| formula | functional | remark | distance to the nearest Co atom (at its lowest site) [Å] | height above the clean surface's outermost atom (at its lowest site) [Å] | Bader charge (at its lowest site) [e] | magnitude of its Hirshfeld spin moment (at its lowest site) [μB] |
|---|---|---|---|---|---|---|
| isolated Mo adatom on Co(0001) with 25% Ti in the top layer | RPBE | the added element's arrangement is assumed | 2.24 | 1.45 | 0.14 | 0.37 |